DFT results

the study of doping limits (r2SCAN, against HSE06's band edges) predicts that AgAuAl$_2$O$_4$ [P2/m] has an n-type dopability limit below the conduction-band minimum (CBM) of 1.09 eV.
the study of doping limits (r2SCAN+rVV10, against HSE06's band edges) gives K$_4$SnS$_4$ [P$\bar{4}$3n] an n-type dopability limit below the conduction-band minimum (CBM) of 0.18 eV.
the study of doping limits (r2SCAN, against HSE06's band edges) gives LiSiSe$_2$ [P2/m] an n-type dopability limit below the conduction-band minimum (CBM) of 0.54 eV, a p-type doping limit above the VBM of 0.24 eV and a lower of the two doping limits, each measured into the gap from its band edge of 0.24 eV.
the study of doping limits (r2SCAN+rVV10, against HSE06's band edges) predicts that CuHg$_2$AlSe$_4$ [I$\bar{4}$] has an n-type dopability limit below the conduction-band minimum (CBM) of -0.02 eV and a p-type doping limit above the VBM of 0.17 eV.
the study of doping limits (r2SCAN+rVV10, against HSE06's band edges) gives K2Sn2O3 [Pmmn] an n-type dopability limit below the conduction-band minimum (CBM) of 0.08 eV and a p-type doping limit above the VBM of -0.92 eV.
the study of doping limits (r2SCAN+rVV10, against HSE06's band edges) predicts that AgGaTeSe [I212121] has an n-type dopability limit below the conduction-band minimum (CBM) of 0.45 eV and a p-type doping limit above the VBM of -0.07 eV.
the study of doping limits (r2SCAN+rVV10, against HSE06's band edges) gives Hf$_2$GeSeS$_4$ [R3m] an n-type dopability limit below the conduction-band minimum (CBM) of -0.41 eV.
the study of doping limits (r2SCAN+rVV10, against HSE06's band edges) gives Zn$_2$InAl$_3$Se$_8$ [P$\bar{4}$] an n-type dopability limit below the conduction-band minimum (CBM) of 0.63 eV, a p-type doping limit above the VBM of 0.91 eV and a lower of the two doping limits, each measured into the gap from its band edge of 0.63 eV.
the study of doping limits (r2SCAN, against HSE06's band edges) predicts that Hf2ZrO6 [P-31m] has an n-type dopability limit below the conduction-band minimum (CBM) of 0.11 eV.
the study of doping limits (r2SCAN+rVV10, against HSE06's band edges) gives ScSnS2Br [Pnma] an n-type dopability limit below the conduction-band minimum (CBM) of 0.83 eV, a p-type doping limit above the VBM of 0.31 eV and a lower of the two doping limits, each measured into the gap from its band edge of 0.31 eV.
the study of doping limits (r2SCAN+rVV10, against HSE06's band edges) predicts that Si$_5$C$_5$H$_2$ [Cmc2$_1$] has an n-type dopability limit below the conduction-band minimum (CBM) of -1.22 eV and a p-type doping limit above the VBM of -0.02 eV.
the study of doping limits (r2SCAN+rVV10, against HSE06's band edges) predicts that NaTl$_4$In$_5$Se$_{10}$ [R$\bar{3}$m] has an n-type dopability limit below the conduction-band minimum (CBM) of -0.30 eV and a p-type doping limit above the VBM of -0.38 eV.
the study of doping limits (r2SCAN+rVV10, against HSE06's band edges) predicts that Cd$_3$BeTe$_4$ [P$\bar{4}$3m] has an n-type dopability limit below the conduction-band minimum (CBM) of 0.39 eV and a p-type doping limit above the VBM of -0.40 eV.
the study of doping limits (r2SCAN, against HSE06's band edges) predicts that TiSi$_2$O$_6$ [C2] has an n-type dopability limit below the conduction-band minimum (CBM) of -0.33 eV.
the study of doping limits (r2SCAN, against HSE06's band edges) gives AgCd$_2$InSe$_4$ [I$\bar{4}$2m] an n-type dopability limit below the conduction-band minimum (CBM) of -0.30 eV and a p-type doping limit above the VBM of 0.46 eV.
the study of doping limits (r2SCAN+rVV10, against HSE06's band edges) gives K$_3$SbS$_3$ (potassium thioantimonite) [P2$_1$3] an n-type dopability limit below the conduction-band minimum (CBM) of 0.60 eV.